Calculated properties

Q: What does r2SCAN ΔSCF on r2SCAN+rVV10 geometries give for a surface Mo atom (bonded to 2 O and 10 Mo, and to Mo of the adsorbate; 1.1 Å below the adsorbate-free surface's top heavy atom) beside reacted Mo(C6H6)2 (split into C6H6Mo (on Mo and O) and C6H6 (with no bond to the surface)) on Mo(110) with one threefold-site O atom per two top-layer Mo atoms (2×1 periodicity) (θ = 0.89 nm⁻²) (remark: its lab check passed, but had no case like this; other products may be lower)?
A: The Mo 3d5/2 core-level binding energy relative to E_F (calibrated against one experimental peak) is 228.11 eV, the Mo 3d5/2 chemical shift referenced to the substrate's own Mo 3d5/2 line is 0.22 eV, the ΔBE_initial(Mo 3d5/2) vs. substrate peak is 0.14 eV and the relaxation contribution to the Mo 3d5/2 chemical shift with respect to the substrate peak is 0.08 eV.